DFT results

HSE06 (partly with r²SCAN force constants) + T-matrix and Boltzmann transport gives a vacancy on the In sublattice of ZnInGaO₄ (space group R3m, no. 160) (ordered structure, charge state -3, phonon-carrier scattering neglected, defect concentration 1×10²⁰ cm⁻³, directionally averaged) (remark: the same calculation in r2SCAN missed its lab check on dopants that give free carriers; the defect's scattering is probably a little low; the real, disordered material conducts heat much less well; a lower structure may have been missed; this charge state may not be the stable one) a phononic thermal conductivity kph at 200 K of 25.5 W/(m·K), a phononic thermal conductivity kph at 400 K of 13.2 W/(m·K) and a phononic thermal conductivity kph at 600 K of 9.02 W/(m·K).